Calculated properties

gas-phase dissociative ionization e⁻ + HfCl4(py) → HfCl3(py) + Cl⁺ + 2 e⁻, py: pyridine | PBE0-D3(BJ)//ωB97X-D3(BJ) (remark: not checked against measurements) | thermodynamic threshold (T = 0 K): 17.52 eV
OH-terminated amorphous SiO₂ (4.1 OH nm⁻²), reaction [C5H9O2]* + MoCl5 → Cl* + [C5H9O2]MoCl4 at a full inhibitor layer of pivalic acid (bound by tBuCOOH + OH* → C5H9O2* + H2O; 2.8 per nm²), less one molecule per cell,, 1.45 nm² of surface per supercell | rev-vdW-DF2//r2SCAN+rVV10 (remark: not checked against measurements; one patch of a glass that a learned potential made; the slab has a lower form) | reaction energy before product desorption, relative to the separated reactants: -0.26 eV | overall reaction energy, separated reactants to separated products: 0.01 eV